First-principles data

Crystal & System & Method & Formation enthalpy [eV] \\
\hline
montebrasite (AlHLiO$_5$P) & neutral Al vacancy (V$_{\mathrm{Al}}$) (site 1 of 2), 36-atom supercell, referenced to the pure elements & DFT (PBEsol) & 13.01 \\